Simulation summary

r2SCAN run on Zn3Hg3Se5Te (P3m1) finished: ρ_calc = 6.782 g/cm3, average nearest-neighbor distance ⟨dNN⟩ = 2.547 Å, lattice parameter a = 4.214 Å, unit-cell parameter c = 21.02 Å, mean Zn-site bond distance (CN = 4) = 2.530 Å
HISS run on Ti3O (R-3c) finished: frequency of the lowest Γ-point optical mode (negative values denote imaginary frequencies) = 170.6 1/cm
HSE06 run on SnGeMnTe4 (Cm) finished: computed band-gap energy = 0.00 eV
r2SCAN run on Ir3Se8 (R-3) finished: computed band-gap energy = 0.00 eV
SevenNet-0 (machine-learned potential) run on ScHfS (P4/nmm) finished: C44 = 23.23 GPa, Poisson's ratio (Voigt–Reuss–Hill average) = 0.361, longitudinal wave speed cL in a polycrystal = 4.293 km/s, polycrystalline transverse sound velocity = 2.004 km/s, θD from the mean sound velocity = 250.5 K
r2SCAN run on Pt2Mo-type VNi2 (Immm) finished: frequency of the lowest Γ-point optical mode (negative values denote imaginary frequencies) = 189.3 1/cm
SOGGA run on VNbC (R3m) finished: electronic density of states near the Fermi level (within about 0.2 eV) = 0.832 states/eV per atom, average vF = 2.765 10⁵ m/s, Drude ħω_p (rms average over x, y and z) = 3.891 eV, in-plane Drude plasma frequency = 3.778 eV, ωp ∥ c = 4.108 eV, direction-averaged ρλ = 9.954 10⁻¹⁶ Ω m²
HLE17 run on PbCd4SeTe4 (I4/mmm) finished: electronic density of states near the Fermi level (within about 0.2 eV) = 0.305 states/eV per atom